First-principles data

r2SCAN+rVV10 predicts that a surface Ta atom (bonded to 4 N, and to Cl of the adsorbate; 0.1 Å above the adsorbate-free surface's top heavy atom) beside reacted SiCl2 (split into ClSi (on N and Ta) and Cl (on Ta)) on distorted, bare (100) slab of cubic TaN (coverage 0.65 × 10¹⁴ cm⁻²) (remark: the thin slab distorts; the surface is metastable, as it has a lower form; includes a rearrangement of the slab; other products may be lower) has a smallest bond length d(Ta–N) of 2.01 Å, a distance from Ta to its farthest bonded N neighbor of 2.27 Å and a surface–adsorbate Ta–Cl bond length of 2.62 Å.